First-principles data

InGaZnO4 in the amorphous state, Ga atom (neighbours O at 1.80, 1.85 and 1.90 Å; H at 1.60 Å; nearest metal In at 2.95 Å; 1.6 Å from the defect) at an O vacancy holding one H (charge -1; as H on metal; the missing O was bonded to 2 In and 1 Ga; nearest metals Ga at 2.1 Å, Ga at 2.3 Å, In at 2.6 Å, In at 2.8 Å and In at 3.5 Å) by HSE06 ΔSCF on r²SCAN geometries (remark: not checked against measurements; a learned potential made the glass; it may ionize in a larger cell; metals trap two of the electrons, and in HSE06 such forms are almost never as stable as charge +1; without the cell's charged background, about 0.2 eV higher per unit of positive charge) → Ga 2p XPS binding energy shift vs. the mean over Ga atoms in the defect-free film -0.24 eV